crystal  symmetry  case  experimental value  theory  remark  result
InGa3Al2N6  Cm  -1.5% biaxial strain in the (001) plane  -  DFT (PBE)  -  a-axis length 16.64 Å; b-axis length 3.187 Å; c-axis lattice parameter 5.321 Å; ρ 5.436 g/cc; ⟨d_NN⟩ 1.928 Å; distance from indium to the closest atom in its first coordination shell 2.097 Å
MnSnTa2O8  C2/m  spins alternating (110) planes  MnSnTa2O8 (wodginite, C2/c): density = 7.69 g/cm³ (single crystal, natural mineral)  DFT (PBEsol)  -  ρ 6.396 g/cc; ⟨d_NN⟩ 1.879 Å
orthorhombic WMo2ReS8  Imm2, No. 44  -  -  GFN1-xTB (tight binding)  doubtful: it relaxed to a cell whose proportions differ from the given one's by over 8%  V/N 17.5 Å^3/atom
tetragonal TaNbCN  P4/mmm, No. 123  -2.4% biaxial strain parallel to (001)  -  DFT (PBE)  -  DOS within ~0.2 eV of E_F 0.362 states/eV per atom; average electron speed at the Fermi level 8.861 10⁵ m/s; E_strained − E_unstrained 34.21 meV atom⁻¹; ⟨σ_∥⟩ (tension positive) -21.75 GPa
Hf3S4Se2  P-3m1  -  -  SevenNet-l3i5+D3(BJ) (machine-learned potential)  -  V/N 22.5 Å^3/atom
tetragonal SrPbSn2O6  P4/mmm, No. 123  -  -  DFT (PBE)  doubtful  hole eff. mass (directional harmonic avg.) 1.404 m_0
InAlPSb  R3m  -  -  DFT (PBE)  -  ρ 5.406 g/cc; ⟨d_NN⟩ 2.695 Å; a-axis length 3.805 Å; c-axis lattice parameter 21.65 Å; mean distance between the phosphorus site and the 6 closest atoms 2.671 Å
monoclinic ScAlO3  C2/m, No. 12  -1.5% uniaxial strain parallel to [100]  -  rigid-ion Morse (force field)  -  E_strained − E_unstrained 1.526 meV atom⁻¹; uniaxial stress (tension positive) -2.951 GPa
tetragonal BaPCl  I4mm, No. 107  -  -  DFT (PBE)  -  calculated VBM–CBM gap 0.25 eV
trigonal TaV2C2Si  P3m1, No. 156  -  -  PET-OMat-S (machine-learned potential)  -  wavenumber of the lowest-lying optical phonon at the Brillouin zone centre (negative if imaginary) 66.89 cm-1
orthorhombic In8P7As  Fmm2, No. 42  -1% biaxial strain parallel to (001)  -  PET-OMAD-S (machine-learned potential)  -  V/N 25.5 Å^3/atom
tetragonal ZrTiO4  P-4m2, No. 115  at 2 GPa  -  revTPSS  -  V/N 10.5 Å^3/atom
HfZrS4  -  2D form, uniaxial strain ε_yy = +2%, y in-plane and ⊥ shortest lattice vector  -  PBE+SOC  -  conduction band minimum below the vacuum level 5.21 eV
monoclinic Ni2AsSb  Cm, No. 8  -  -  DFT (PBEsol)  -  mean first-shell distance at the Ni site 2.539 Å
hexagonal PdCu3InBi  P-6m2, No. 187  at 2 GPa  -  MACE-MPA-0 (machine-learned potential)  -  V/N 17.1 Å^3/atom
4H-SiC  P6_3mc, No. 186  -  band gap = 3.3 eV (4H, indirect)  rev-vdW-DF2  -  calculated VBM–CBM gap 2.24 eV